Ru substituting for Si at the coincidence interface of tetragonal MoSi2(110) with Ta-terminated WC-type TaN(0001), substituting on the most compressed Si site, one solute atom per 0.71 nm², matched at 4:9 surface cells, rotated by 0.1°, TaN strained by 2.8% and 2.5% by DFT-r2SCAN (remark: not checked against measurements; an idealized interface, with no sites tried inside the TaN; may not be fully relaxed) -> segregation energy from a substitutional site in bulk MoSi2 (negative if bound) -0.54 eV